| compound | symmetry | case | functional | result |
|---|---|---|---|---|
| Ga4Al2SbAs5 | C2 | - | DFT (PBEsol) | mean density of states in a window of roughly ±0.4 eV centred on EF 0.353 states/eV per atom; ω_max(Γ) of the simulation cell 287.0 1/cm |
| InB5P3Sb3 | P3m1 | - | r2SCAN meta-GGA | mean density of states in a window of roughly ±0.4 eV centred on EF 0.137 states/eV per atom |
| Ce3GaN | Pm-3m | - | DFT (PBEsol) | mean density of states in a window of roughly ±0.4 eV centred on EF 2.637 states/eV per atom; spin polarisation of the electronic states near the Fermi level 33.29 %; maximum spin magnetic moment on a single atom 0.457 Bohr magnetons |
| Mg6Hf2ZrIn3 | C2/m | at 2 GPa | r²SCAN+rVV10 | mean density of states in a window of roughly ±0.4 eV centred on EF 0.402 states/eV per atom |
| Ba4Pt2ZnCuSb4 | Imm2 | - | vdW-DF-C09 | mean density of states in a window of roughly ±0.4 eV centred on EF 0.234 states/eV per atom |
| cubic Fe3O4 | - | - | DFT (PBEsol) | mean density of states in a window of roughly ±0.4 eV centred on EF 0.861 states/eV per atom; spin polarisation of the electronic states near the Fermi level -94.01 % |
| TaSbAs | P1 | - | SOGGA | mean density of states in a window of roughly ±0.4 eV centred on EF 0.164 states/eV per atom |
| GaAl7N4As4 | R3m | on the lattice of GaAl7N4P4 | HSE06 hybrid DFT | mean density of states in a window of roughly ±0.4 eV centred on EF 0.070 states/eV per atom |